DFT results

compound & space group & case & method & remark & result \\
\hline
amorphous In-Ga oxide (In:Ga = 3:1) & - & In atom (neighbours O at 2.15, 2.16, 2.18, 2.22, 2.22 and 2.27 Å; nearest metal In at 3.25 Å; 2.56 Å from the defect) at interstitial H (charge +1; as a hydroxyl; nearest metals In at 2.5 Å, In at 2.6 Å, In at 2.8 Å, In at 2.9 Å and In at 2.9 Å) & HSE06 on r2SCAN geometries & such values missed their lab check, which had only other elements; a learned potential made the glass & ¹¹⁵In quadrupole coupling C_Q (eQV_zz/h) 160 MHz; quadrupole asymmetry parameter η 0.37 \\
free-standing (010) slab of polar orthorhombic (Pca21) HfO$_{2}$ with 7 cation layers & - & polar axis c, bare & r2SCAN+rVV10 & not checked against measurements & effective coordination number in cation layer 7, counted from the surface with the higher vacuum level 4.9 \\
gas-phase dissociation SiH2(NHtBu)⁻ → SiH2⁻ + NHtBu & - & - & ωB97M-V//ωB97X-D3(BJ) & not checked against measurements & ΔE$_{diss}$(0 K) 3.31 eV \\
wurtzite AlN(0001) capacitor with short-circuited Cu(001) electrodes & - & 8 cation planes thick, fcc Cu strained to fit the film, abrupt single-domain model & PBEsol on r2SCAN+rVV10 geometries & the same calculation in HSE06 missed its lab check; the electrode is strained by up to 6.4% & φ$_{Bn}$ at the interface where P points from the electrode into the film 2.97 eV; electron barrier height for polarization directed toward the interface 2.16 eV; depth of the valence-band maximum below the electrode Fermi level (P away from the interface) 1.22 eV; depth of the valence-band maximum below the electrode Fermi level (P toward the interface) 2.04 eV \\
bare Mo(110) & - & reaction MoCl5 → MoCl5* (between the inhibitors) at a full inhibitor layer of butanethiol (bound by BuSH → C4H9S* + ½ H2; 5.9 per nm²), less one molecule per cell,, 1.54 nm² cell, gas at 10 Pa & transition-state theory on rev-vdW-DF2//r2SCAN+rVV10 & not checked against measurements; from a constrained structure, not a true saddle; the adsorbed precursor is ionized, so this holds only at about one per cell; the inhibitors move aside, over an unknown barrier; the top may be a constrained point on the way into the layer; with estimated vibrations & log10(k/s⁻¹) from the adsorbed state at 400 °C 6.6 \\
elementary step WO$_{2}$I* + * → WO$_{2}$* + I* on tetragonal WSi$_{2}$(112) with Si termination & - & - & r2SCAN+rVV10//rev-vdW-DF2 & the same calculation in rev-vdW-DF2 missed its lab check & forward barrier E$_{a}$,fwd, referenced to the adsorbed reactant 0.19 eV \\
aqueous oxidation of the Si-C bond of Si(OH)3-CH2SiH3 (a cluster model of SiC or SiCO) by H2O2 & - & 3 further explicit waters, etchant at 1 mol/L, multistep oxidation & ωB97M-V/C-PCM//B3LYP-D4 & this method missed its lab check; the change with temperature is unreliable & log10 of the Eyring rate constant per bond (s⁻¹) at 80 °C and 1 M etchant -13.3 \\
low-density amorphous structure of InGaZnO$_{4}$ at 5.53 grams per cubic centimetre & - & O atom (bonded to 1 In and 2 Ga; 3.69 Å from the defect) at an O vacancy (charge +2; the missing O was bonded to 2 In and 1 Zn; nearest metals In at 2.2 Å, In at 2.4 Å, Zn at 2.6 Å, Zn at 3.7 Å and Zn at 3.7 Å) & LAK on r2SCAN geometries & such values missed their lab check; a learned potential made the glass & ¹⁷O QCC (C_Q) 5.43 MHz \\
amorphous 4:2:3 indium-gallium-zinc oxide & - & O atom (bonded to 1 In and 3 Zn; 3.72 Å from the defect) at an O vacancy holding one H (charge +1; as H on metal; the missing O was bonded to 1 In, 1 Ga and 1 Zn; nearest metals Ga at 1.9 Å, Zn at 2.3 Å, In at 2.6 Å, Zn at 3.0 Å and In at 3.5 Å) & r²SCAN & not checked against measurements; a learned potential made the glass; without the cell's charged background, about 0.2 eV higher per unit of positive charge; with the core hole its sign may differ & O 1s BE shift (initial state only) vs. mean O BE of the defect-free film 0.06 eV; change in the atom's initial-state O 1s binding energy on introducing the defect 0.09 eV \\
Ti/C co-substituted wurtzite Al$_{0.67}$Sc$_{0.33}$N (2.08% of cation sites Ti, 2.08% of anion sites C) & - & stress-free, one quasi-random Al31Sc16TiCN47 cell & r2SCAN+rVV10 & this method missed its lab check & square of the thickness-mode electromechanical coupling factor k$_{t}$ 22.2 % \\
MoH2Cp2 adsorbed on Si-terminated hexagonal MoSi2(10-11) & - & - & detailed balance with unit sticking on optB88-vdW//rev-vdW-DF2 & the same calculation in rev-vdW-DF2 missed its lab check on binding energies & lg(k$_{des}$/s⁻¹) at T = 200 °C 3.4; lg(k$_{des}$/s⁻¹) at T = 300 °C 5.8; lg(k$_{des}$/s⁻¹) at T = 400 °C 7.4 \\
WOCl$_{4}$ + AlH(CH$_{3}$)$_{2}$ → WH(O)Cl$_{3}$ + Al(CH$_{3}$)$_{2}$Cl (gas-phase ligand exchange) & - & - & CCSD(T)//ωB97X-D3(BJ) & not checked against measurements; one step's saddle wasn't found in DFT; its basis overbinds saddles with such heavy atoms, so the barrier is probably too low & singlet TS enthalpy at 298 K with respect to the isolated reactants (step 2 of 2) -96.0 kJ/mol \\
clean W(110) & - & surface W atom (bonded to 10 W, and to O of the adsorbate; 0.1 Å above the adsorbate-free surface's top heavy atom; one of 6 alike) beside intact adsorbed RuO4, coverage 0.88 per nm² & r2SCAN+rVV10 & partly dissociated, with a bond stretched by over 18%; at best metastable, as a reacted form is lower & shortest W–W bond length 2.69 Å; d$_{max}$(W–W) 3.22 Å; bond length between surface W and adsorbate O 2.18 Å \\
α-quartz SiO$_{2}$ & P3$_{2}$21 & phosphorus–boron complex (P$_{Si}$–B$_{Si}$), charge 0, C1 symmetry & RPBE at r2SCAN's lattice & - & mean B–O distance (defect B to 3 O neighbours) 1.389 Å; defect bond length d_P-O (shortest) 1.478 Å \\
SiBr2 adsorbed on Si-terminated ZrSi2(021) (axes c < a < b) & - & - & r2SCAN+rVV10//rev-vdW-DF2 & the same calculation in rev-vdW-DF2 missed its lab check on binding energies; some starts fell apart, so it may be short-lived & G$_{ads}$ (harmonic), 10 Pa, 200 °C -1.44 eV; G$_{ads}$ (harmonic), 10 Pa, 300 °C -1.18 eV; G$_{ads}$ (harmonic), 10 Pa, 400 °C -0.92 eV \\
CH$_{3}$CH$_{2}$CH$_{2}$C adsorbed on the Rh(111) surface & - & - & rev-vdW-DF2 & this method missed its lab check & reaction energy of formation from gaseous CH$_{4}$ and gaseous H$_{2}$ 1.93 eV \\